Simulation summary

With B2GP-PLYP-D3(BJ)//ωB97X-D3(BJ), we obtain for the gas-phase ion-pair formation e⁻ + GeClBr3 → GeBr3⁺ + Cl⁻ + e⁻ (remark: not checked against measurements) a thermochemical threshold energy at 0 K of 8.17 eV.